First-principles data

We ran r²SCAN on a Ga atom (neighbours O at 1.82, 1.84, 1.86 and 1.88 Å; nearest metal Zn at 2.80 Å; 2.32 Å from the defect) at an O vacancy (charge +1; the missing O was bonded to 1 Ga and 3 Zn; nearest metals Zn at 1.4 Å, Zn at 2.1 Å, Zn at 2.2 Å, Ga at 2.3 Å and Zn at 3.4 Å) in amorphous gallium zinc oxide with an atomic Ga:Zn ratio of 1:5 (remark: a learned potential made the glass; this form is never the stable one in HSE06) and found that its atomic s spin population ρ_s in the PAW sphere is -0.002 electrons, its p-orbital spin population in the atom's PAW sphere is -0.003 electrons and its d-orbital spin population in the atom's PAW sphere is 0.001 electrons. When a Ga atom (neighbours O at 1.86, 1.88, 2.01 and 2.14 Å; H at 1.59 Å; nearest metal Ga at 2.86 Å; 1.59 Å from the defect) at an O vacancy holding one H (charge 0; as H on metal; the missing O was bonded to 2 Ga and 1 Zn; nearest metals Ga at 1.9 Å, Ga at 1.9 Å, Zn at 2.0 Å, Ga at 3.6 Å and Ga at 3.6 Å) in amorphous gallium zinc oxide with an atomic Ga:Zn ratio of 1:1 is calculated with r²SCAN (remark: a learned potential made the glass; it may ionize in a larger cell; this form is never the stable one in HSE06), the atomic s spin population ρ_s in the PAW sphere is 0.028 electrons, the p-orbital spin population in the atom's PAW sphere is 0.024 electrons and the d-orbital spin population in the atom's PAW sphere is 0.003 electrons. When an O atom (neighbours Zn at 2.03 Å (which has 4 O), Ga at 2.04 Å (5 O), In at 2.13 Å (4 O), Ga at 2.30 Å (4 O); 2.44 Å from the defect) at an O vacancy (charge +1; the missing O was bonded to 1 Ga and 2 Zn; nearest metals Ga at 1.5 Å, Zn at 2.0 Å, Zn at 2.0 Å, Ga at 2.9 Å and Ga at 3.0 Å) in amorphous InGaZnO4 (cooled at 3 K/ps) is calculated with r²SCAN (remark: a learned potential made the glass; this form is never the stable one in HSE06), the atomic s spin population ρ_s in the PAW sphere is 0.009 electrons and the p-orbital spin population in the atom's PAW sphere is 0.058 electrons. We ran LAK on r²SCAN geometries on a Ga atom (neighbours O at 1.85, 1.89, 2.06 and 2.08 Å; H at 1.69 Å; nearest metal Zn at 2.88 Å; 1.69 Å from the defect) at an O vacancy holding one H (charge 0; as H on metal; the missing O was bonded to 2 In, 1 Ga and 1 Zn; nearest metals In at 1.7 Å, Zn at 1.9 Å, Ga at 2.5 Å, In at 2.7 Å and Zn at 3.9 Å) in amorphous In-Ga-Zn oxide (In:Ga:Zn = 1:2:1) (remark: a learned potential made the glass; this form is never the stable one in HSE06) and found that its atomic s spin population ρ_s in the PAW sphere is 0.026 electrons, its p-orbital spin population in the atom's PAW sphere is 0.030 electrons and its d-orbital spin population in the atom's PAW sphere is 0.007 electrons. When a Zn atom (neighbours O at 1.92, 1.93, 1.95 and 2.23 Å; nearest metal Ga at 2.93 Å; 3.97 Å from the defect) at an O vacancy (charge +1; the missing O was bonded to 3 Ga; nearest metals Ga at 1.5 Å, Ga at 2.0 Å, Ga at 2.9 Å, Zn at 3.4 Å and Ga at 3.5 Å) in amorphous gallium zinc oxide with an atomic Ga:Zn ratio of 2:1 is calculated with HSE06 on r²SCAN geometries (remark: a learned potential made the glass; this form is never the stable one in HSE06), the atomic s spin population ρ_s in the PAW sphere is 0.002 electrons, the p-orbital spin population in the atom's PAW sphere is 0.001 electrons and the d-orbital spin population in the atom's PAW sphere is 0.001 electrons. When a Ga atom (neighbours O at 1.83, 1.90, 2.06 and 2.10 Å; nearest metal Ga at 2.76 Å; 1.48 Å from the defect) with the most spin in its sphere at an O vacancy (charge +1; the missing O was bonded to 3 Ga; nearest metals Ga at 1.5 Å, Ga at 1.9 Å, Ga at 2.2 Å, Ga at 3.2 Å and Ga at 3.6 Å) in amorphous gallium zinc oxide with an atomic Ga:Zn ratio of 5:1 is calculated with HSE06 on r²SCAN geometries (remark: a learned potential made the glass; this form is never the stable one in HSE06), the atomic s spin population ρ_s in the PAW sphere is 0.080 electrons, the p-orbital spin population in the atom's PAW sphere is 0.071 electrons and the d-orbital spin population in the atom's PAW sphere is 0.012 electrons. We ran r²SCAN on an In atom (neighbours O at 2.13, 2.13, 2.17, 2.21, 2.23 and 2.45 Å; nearest metal In at 3.13 Å; 2.57 Å from the defect) at interstitial H (charge 0; as H on metal; nearest metals Zn at 1.8 Å, Zn at 1.9 Å, Zn at 2.4 Å, In at 2.6 Å and In at 2.9 Å) in amorphous indium zinc oxide with an atomic In:Zn ratio of 2:1 (remark: a learned potential made the glass; the structure isn't a minimum in HSE06; this form is never the stable one in HSE06) and found that its atomic s spin population ρ_s in the PAW sphere is -0.002 electrons, its p-orbital spin population in the atom's PAW sphere is -0.001 electrons and its d-orbital spin population in the atom's PAW sphere is 0.001 electrons. When an In atom (neighbours O at 2.12, 2.17, 2.18, 2.22 and 2.58 Å; nearest metal Ga at 3.30 Å; 1.95 Å from the defect) with the most spin in its sphere at an O vacancy (charge +1; the missing O was bonded to 2 In and 1 Ga; nearest metals In at 1.9 Å, In at 2.0 Å, Ga at 2.3 Å, Ga at 3.6 Å and Ga at 3.6 Å) in amorphous indium gallium oxide with an atomic In:Ga ratio of 1:1 is calculated with r²SCAN (remark: a learned potential made the glass; this form is never the stable one in HSE06), the atomic s spin population ρ_s in the PAW sphere is 0.114 electrons, the p-orbital spin population in the atom's PAW sphere is 0.059 electrons and the d-orbital spin population in the atom's PAW sphere is 0.007 electrons. We ran LAK on r²SCAN geometries on an In atom (neighbours O at 2.14, 2.15, 2.16, 2.22 and 2.23 Å; nearest metal Ga at 3.00 Å; 4.3 Å from the defect) at an O vacancy (charge +1; the missing O was bonded to 1 In and 2 Ga; nearest metals In at 1.2 Å, Ga at 2.6 Å, Ga at 3.1 Å, Ga at 3.3 Å and Zn at 3.4 Å) in amorphous In-Ga-Zn oxide (In:Ga:Zn = 1:4:1) (remark: a learned potential made the glass; this form is never the stable one in HSE06) and found that its atomic s spin population ρ_s in the PAW sphere is 0.002 electrons, its p-orbital spin population in the atom's PAW sphere is 0.000 electrons and its d-orbital spin population in the atom's PAW sphere is 0.001 electrons. We ran LAK on r²SCAN geometries on a Zn atom (neighbours O at 1.88, 1.94 and 2.04 Å; nearest metal Ga at 3.00 Å; 1.89 Å from the defect) with the most spin in its sphere at an O vacancy (charge +1; the missing O was bonded to 4 Zn; nearest metals Zn at 1.9 Å, Zn at 2.0 Å, Zn at 2.3 Å, Zn at 2.5 Å and Zn at 2.6 Å) in amorphous oxide with a metal composition of In:Ga:Zn = 1:3:6 (remark: a learned potential made the glass; it may ionize in a larger cell; this form is never the stable one in HSE06) and found that its atomic s spin population ρ_s in the PAW sphere is 0.038 electrons, its p-orbital spin population in the atom's PAW sphere is 0.038 electrons and its d-orbital spin population in the atom's PAW sphere is 0.014 electrons. We ran HSE06 on r²SCAN geometries on a Ga atom (neighbours O at 1.84, 1.85 and 1.86 Å; nearest metal Ga at 2.94 Å; 1.66 Å from the defect) with the most spin in its sphere at an O vacancy (charge +1; the missing O was bonded to 3 Ga; nearest metals Ga at 1.7 Å, Ga at 1.8 Å, Ga at 2.1 Å, Ga at 3.1 Å and Ga at 3.1 Å) in amorphous Ga2O3 (a-Ga2O3) (remark: a learned potential made the glass; this form is never the stable one in HSE06) and found that its atomic s spin population ρ_s in the PAW sphere is 0.129 electrons, its p-orbital spin population in the atom's PAW sphere is 0.117 electrons and its d-orbital spin population in the atom's PAW sphere is 0.008 electrons. When an In atom (neighbours O at 2.09, 2.11, 2.11, 2.16 and 2.22 Å; nearest metal Zn at 2.96 Å; 4.81 Å from the defect) at an O vacancy holding one H (charge 0; as H on metal; the missing O was bonded to 1 Ga and 2 Zn; nearest metals Ga at 1.8 Å, Zn at 1.9 Å, Zn at 2.1 Å, Zn at 3.2 Å and Zn at 3.2 Å) in amorphous oxide with a metal composition of In:Ga:Zn = 1:1:4 is calculated with HSE06 on r²SCAN geometries (remark: a learned potential made the glass; this form is never the stable one in HSE06), the atomic s spin population ρ_s in the PAW sphere is 0.003 electrons, the p-orbital spin population in the atom's PAW sphere is 0.002 electrons and the d-orbital spin population in the atom's PAW sphere is 0.001 electrons. We ran HSE06 on r²SCAN geometries on an H atom (neighbours Zn at 1.83 Å (which has 5 O), In at 2.44 Å (5 O); nearest O at 2.24 and 2.49 Å) with the most spin in its sphere at interstitial H (charge 0; as H on metal; nearest metals Zn at 1.8 Å, In at 2.4 Å, Ga at 2.7 Å, In at 3.0 Å and Ga at 3.1 Å) in amorphous oxide with a metal composition of In:Ga:Zn = 10:1:1 (remark: a learned potential made the glass; this form is never the stable one in HSE06) and found that its atomic s spin population ρ_s in the PAW sphere is 0.283 electrons. When an In atom (neighbours O at 2.08, 2.08, 2.13, 2.20 and 2.22 Å; nearest metal Ga at 3.18 Å; 4.36 Å from the defect) at an O vacancy (charge +1; the missing O was bonded to 3 In and 1 Ga; nearest metals Ga at 1.7 Å, In at 2.2 Å, In at 2.5 Å, In at 2.9 Å and In at 3.4 Å) in amorphous In-Ga-Zn oxide (In:Ga:Zn = 3:1:1) is calculated with LAK on r²SCAN geometries (remark: a learned potential made the glass; this form is never the stable one in HSE06), the atomic s spin population ρ_s in the PAW sphere is 0.001 electrons, the p-orbital spin population in the atom's PAW sphere is 0.000 electrons and the d-orbital spin population in the atom's PAW sphere is 0.000 electrons. We ran HSE06 on r²SCAN geometries on an In atom (neighbours O at 2.10, 2.14, 2.14, 2.23, 2.24 and 2.45 Å; nearest metal Ga at 3.09 Å; 2.8 Å from the defect) at interstitial H (charge 0; as H on metal; nearest metals Zn at 1.7 Å, Zn at 1.9 Å, Zn at 2.7 Å, In at 2.8 Å and Zn at 2.8 Å) in amorphous oxide with a metal composition of In:Ga:Zn = 1:3:2 (remark: a learned potential made the glass; this form is never the stable one in HSE06) and found that its atomic s spin population ρ_s in the PAW sphere is -0.001 electrons, its p-orbital spin population in the atom's PAW sphere is -0.002 electrons and its d-orbital spin population in the atom's PAW sphere is 0.000 electrons. We ran r²SCAN on a Ga atom (neighbours O at 1.83, 1.93, 1.93 and 2.21 Å; H at 1.61 Å; nearest metal Ga at 3.03 Å; 1.61 Å from the defect) at an O vacancy holding one H (charge 0; as H on metal; the missing O was bonded to 1 In and 3 Ga; nearest metals Ga at 2.1 Å, In at 2.1 Å, Ga at 2.3 Å, Ga at 2.4 Å and Ga at 3.3 Å) in amorphous In-Ga oxide (In:Ga = 1:2) (remark: a learned potential made the glass; this form is never the stable one in HSE06) and found that its atomic s spin population ρ_s in the PAW sphere is 0.038 electrons, its p-orbital spin population in the atom's PAW sphere is 0.040 electrons and its d-orbital spin population in the atom's PAW sphere is 0.004 electrons.